Simulation summary

formula, system, theory, remark, IR intensity per cell with the field normal to the surface [km/mol]
"Si(100)-(2×1), with one OH and one H on each dimer, and every OH on the same side of the row", "band of the torsion of OH bonded to Si (one mode per cell) at the reacting site after the step O-H* + Hf(NEtMe)4 → O-Hf(NEtMe)3* + HNEtMe, 1.2 nm² cell", r2SCAN+rVV10, "not checked against measurements; this method's intensities are noisy on Si and Ge, and weak ones by twofold or more; the product may have lower forms", 0.2
a-SiO2 terminated by OH at an areal density of 4.1 nm⁻², "band of the bend of OH bonded to Si (mixed with the motion of the slab's own bonds; Si-O stretch of OH bonded to Si; the 2nd highest in wavenumber of 3 such; one mode per cell) at the reacting site before the step O-H* + Si(nPr)(OMe)3 → O-Si(nPr)(OMe)2* + MeOH, A_cell = 1.5 nm²", rev-vdW-DF2, "not checked against measurements; one small patch, and a learned potential made the glass; less sure, as it couples to atoms that were held", 65